Simulation summary

Q: What does ωB97M-V//ωB97X-D3(BJ) give for the gas-phase reaction Ru(OH)Cl3 + H2O → Ru(OH)2Cl2 + HCl (remark: this method missed its lab check on activation energies; the saddle lies below the separated products)?
A: The enthalpy of activation at 298 K (singlet pathway, from separated reactants) is -2.3 kJ mol⁻¹.

Task: estimate the PW6B95-D3(BJ)//ωB97X-D3(BJ) result for the gas-phase ligand exchange Sb(N(CH3)2)3 + Si2H6 → SbH(N(CH3)2)2 + CH3N(CH3)SiH2SiH3 (remark: not checked against measurements).
Answer: enthalpy of activation at 298 K (singlet pathway, from separated reactants) 44.8 kJ mol⁻¹

Q: What does PBE0-D3(BJ)//ωB97X-D3(BJ) give for the gas-phase reaction MoOCl4 + HBr → MoOBrCl3 + HCl (remark: the same calculation in ωB97M-V missed its lab check on activation energies)?
A: The enthalpy of activation at 298 K (singlet pathway, from separated reactants) is 26.2 kJ mol⁻¹.

Q: What does PW6B95-D3(BJ)//ωB97X-D3(BJ) give for the exchange reaction WO(CH3)3Cl(g) + Al(CH3)3(g) → WO(CH3)4(g) + Al(CH3)2Cl(g) (remark: not checked against measurements; the saddle lies below the separated products)?
A: The enthalpy of activation at 298 K (singlet pathway, from separated reactants) is -46.4 kJ mol⁻¹.

Q: What does ωB97M-V//ωB97X-D3(BJ) give for the gas-phase protolysis SiH(N(CH3)2)(OCH3)2 + CH3OH → Si(N(CH3)2)(OCH3)3 + H2 (remark: this method missed its lab check on activation energies)?
A: The enthalpy of activation at 298 K (singlet pathway, from separated reactants) is 102.5 kJ mol⁻¹.

Q: What does PW6B95-D3(BJ)//ωB97X-D3(BJ) give for the gas-phase reaction Zr(CH3O)2Cl2 + CH3OH → Zr(CH3O)3Cl + HCl (remark: the same calculation in ωB97M-V missed its lab check on activation energies; the saddle lies below the separated products)?
A: The enthalpy of activation at 298 K (singlet pathway, from separated reactants) is 12.2 kJ mol⁻¹.

Task: estimate the r²SCAN-D4//ωB97X-D3(BJ) result for the gas-phase reaction Mo(CH3O)Cl3 + CH3OH → Mo(CH3O)2Cl2 + HCl (remark: the same calculation in ωB97M-V missed its lab check on activation energies; the saddle lies below the separated products).
Answer: Δ‡H at 298 K (triplet PES, referenced to separated reactants) -26.3 kJ mol⁻¹

Task: estimate the ωB97M-V//ωB97X-D3(BJ) result for the exchange reaction Al(CH3)2Cl(g) + BCl3(g) → Al(CH3)Cl2(g) + BCl2CH3(g) (remark: not checked against measurements).
Answer: enthalpy of activation at 298 K (singlet pathway, from separated reactants) 8.8 kJ mol⁻¹

Task: estimate the PBE0-D3(BJ)//ωB97X-D3(BJ) result for the SnCl + GeH3Cl abstraction channel of the gas-phase SnCl2 + GeH3 reaction (remark: the same calculation in ωB97M-V missed its lab check on activation energies; the saddle lies below the separated products).
Answer: H(TS) − H(separated reactants) at 298 K on the doublet (S = 1/2) surface -20.4 kJ mol⁻¹

Task: estimate the ωB97M-V//ωB97X-D3(BJ) result for the gas-phase reaction SiHI2OCH3 + CH3OH → SiI2(OCH3)2 + H2 (remark: this method missed its lab check on activation energies).
Answer: enthalpy of activation at 298 K (singlet pathway, from separated reactants) 106.7 kJ mol⁻¹

Q: What does PW6B95-D3(BJ)//ωB97X-D3(BJ) give for the gas-phase reaction Si(OCH3)4 + CH3SH → Si(OCH3)3(SCH3) + CH3OH (remark: the same calculation in ωB97M-V missed its lab check on activation energies)?
A: The enthalpy of activation at 298 K (singlet pathway, from separated reactants) is 122.6 kJ mol⁻¹.

Q: What does CCSD(T)//ωB97X-D3(BJ) give for the gas-phase reaction MoOCl4 + CH3SH → MoO(CH3S)Cl3 + HCl (remark: the same calculation in ωB97M-V missed its lab check on activation energies; its basis overbinds saddles with such heavy atoms, so the barrier is probably too low)?
A: The enthalpy of activation at 298 K (singlet pathway, from separated reactants) is 8.0 kJ mol⁻¹.

Task: estimate the CCSD(T)//ωB97X-D3(BJ) result for the gas-phase reaction BH(CH3)2 + H2 → BH2CH3 + CH4 (remark: the same calculation in ωB97M-V missed its lab check on activation energies).
Answer: enthalpy of activation at 298 K (singlet pathway, from separated reactants) 103.4 kJ mol⁻¹

Task: estimate the r²SCAN-D4//ωB97X-D3(BJ) result for the gas-phase reaction Ta(CH3)3Cl2 + N2H4 → Ta(NH2NH)(CH3)2Cl2 + CH4 (remark: the same calculation in ωB97M-V missed its lab check on activation energies).
Answer: enthalpy of activation at 298 K (singlet pathway, from separated reactants) 7.7 kJ mol⁻¹

Task: estimate the r²SCAN-D4//ωB97X-D3(BJ) result for the vapor-phase conversion of Rh(CH2CHCH2)(CO) into RhH(CH2CHCH2)F(CO) via HF oxidative addition (remark: the same calculation in ωB97M-V missed its lab check on activation energies).
Answer: enthalpy of activation at 298 K (singlet pathway, from separated reactants) 2.5 kJ mol⁻¹

Task: estimate the ωB97M-V//ωB97X-D3(BJ) result for the Si(CH3)3 + CHF3 abstraction channel of the gas-phase SiH(CH3)3 + CF3 reaction (remark: this method missed its lab check on activation energies).
Answer: H(TS) − H(separated reactants) at 298 K on the doublet (S = 1/2) surface 13.9 kJ mol⁻¹

Q: What does PW6B95-D3(BJ)//ωB97X-D3(BJ) give for the gas-phase oxidative addition TaHCp2 + NH3 → TaH2(NH2)Cp2 (remark: the same calculation in ωB97M-V missed its lab check on activation energies; strong spin-orbit coupling is left out)?
A: The Δ‡H at 298 K (triplet PES, referenced to separated reactants) is 122.1 kJ mol⁻¹.

Task: estimate the r²SCAN-D4//ωB97X-D3(BJ) result for the gas-phase abstraction Mo(PhMe)2 + CH3 → Mo(cyclo[C(CH2)CHCHCHCHCH])(PhMe) + CH4 (remark: the same calculation in ωB97M-V missed its lab check on activation energies).
Answer: H(TS) − H(separated reactants) at 298 K on the doublet (S = 1/2) surface 33.9 kJ mol⁻¹

Q: What does r²SCAN-D4//ωB97X-D3(BJ) give for the homogeneous gas-phase CuI + SiCl3 reaction producing a free copper atom plus SiCl3I (remark: the same calculation in ωB97M-V missed its lab check on activation energies; the saddle lies below the separated products)?
A: The H(TS) − H(separated reactants) at 298 K on the doublet (S = 1/2) surface is -51.2 kJ mol⁻¹.

Task: estimate the CCSD(T)//ωB97X-D3(BJ) result for the gas-phase reaction SiF(OH)3 + H2O → Si(OH)4 + HF (remark: the same calculation in ωB97M-V missed its lab check on activation energies).
Answer: enthalpy of activation at 298 K (singlet pathway, from separated reactants) 102.9 kJ mol⁻¹

Q: What does ωB97M-V//ωB97X-D3(BJ) give for the gas-phase protolysis Pt(MeCp)(CH3)3 + CH3C(O)OH → Pt(CH3C(O)O)(MeCp)(CH3)2 + CH4 (remark: this method missed its lab check on activation energies)?
A: The enthalpy of activation at 298 K (singlet pathway, from separated reactants) is 121.6 kJ mol⁻¹.

Q: What does ωB97M-V//ωB97X-D3(BJ) give for the gas-phase silylation Ni(EtCp)2 + SiH4 → Ni(EtCp)(SiH3) + EtCpH (EtCpH: 1-ethylcyclopentadiene) (remark: not checked against measurements)?
A: The Δ‡H at 298 K (triplet PES, referenced to separated reactants) is 164.5 kJ mol⁻¹.

Task: estimate the PW6B95-D3(BJ)//ωB97X-D3(BJ) result for the gas-phase reaction SiHI2NH2 + NH3 → SiI2(NH2)2 + H2 (remark: the same calculation in ωB97M-V missed its lab check on activation energies).
Answer: enthalpy of activation at 298 K (singlet pathway, from separated reactants) 122.1 kJ mol⁻¹

Q: What does r²SCAN-D4//ωB97X-D3(BJ) give for the gas-phase protolysis Al(CH3CH(CH3)O)(CH3)2 + PH3 → Al(CH3)2(PH2) + CH3CH(CH3)OH (remark: the same calculation in ωB97M-V missed its lab check on activation energies; the saddle lies below the separated products)?
A: The enthalpy of activation at 298 K (singlet pathway, from separated reactants) is 50.6 kJ mol⁻¹.

Q: What does PW6B95-D3(BJ)//ωB97X-D3(BJ) give for the exchange reaction ReCl5(g) + SiH(CH3)3(g) → ReHCl4(g) + SiCl(CH3)3(g) (remark: not checked against measurements; strong spin-orbit coupling is left out)?
A: The Δ‡H at 298 K (triplet PES, referenced to separated reactants) is 9.6 kJ mol⁻¹.

Task: estimate the PW6B95-D3(BJ)//ωB97X-D3(BJ) result for the gas-phase reaction Hf(OH)2I2 + H2O → Hf(OH)3I + HI (remark: the same calculation in ωB97M-V missed its lab check on activation energies).
Answer: enthalpy of activation at 298 K (singlet pathway, from separated reactants) 23.4 kJ mol⁻¹

Task: estimate the PW6B95-D3(BJ)//ωB97X-D3(BJ) result for the gas-phase addition OsO4 + GeH4 → OsO2(GeH3O)(OH) (remark: not checked against measurements).
Answer: enthalpy of activation at 298 K (singlet pathway, from separated reactants) 56.4 kJ mol⁻¹

Task: estimate the ωB97M-V//ωB97X-D3(BJ) result for the gas-phase reaction SiF(CH3)3 + HF → SiF2(CH3)2 + CH4 (remark: this method missed its lab check on activation energies).
Answer: enthalpy of activation at 298 K (singlet pathway, from separated reactants) 118.2 kJ mol⁻¹

Q: What does r²SCAN-D4//ωB97X-D3(BJ) give for the exchange reaction SnCl2(g) + SiH(CH3)3(g) → SnHCl(g) + SiCl(CH3)3(g) (remark: not checked against measurements)?
A: The enthalpy of activation at 298 K (singlet pathway, from separated reactants) is 51.2 kJ mol⁻¹.

Q: What does r²SCAN-D4//ωB97X-D3(BJ) give for the gas-phase protolysis Rh(EtCp)(chd) + HCl → Rh(chd)Cl + EtCpH (EtCpH: 1-ethylcyclopentadiene, chd: 1,3-cyclohexadiene) (remark: the same calculation in ωB97M-V missed its lab check on activation energies; the saddle lies below the separated products)?
A: The enthalpy of activation at 298 K (singlet pathway, from separated reactants) is 62.7 kJ mol⁻¹.

Q: What does PBE0-D3(BJ)//ωB97X-D3(BJ) give for the exchange reaction ScBr3(g) + SiCl(CH3)3(g) → ScBr2Cl(g) + SiBr(CH3)3(g) (remark: not checked against measurements; the saddle lies below the separated products)?
A: The enthalpy of activation at 298 K (singlet pathway, from separated reactants) is -6.3 kJ mol⁻¹.

Q: What does r²SCAN-D4//ωB97X-D3(BJ) give for the gas-phase ligand exchange NiH(tmeda)Cl + SiH4 → NiH2(tmeda) + SiH3Cl (tmeda: tetramethylethylenediamine) (remark: not checked against measurements; a ground state's spin is unsure)?
A: The enthalpy of activation at 298 K (singlet pathway, from separated reactants) is 46.3 kJ mol⁻¹.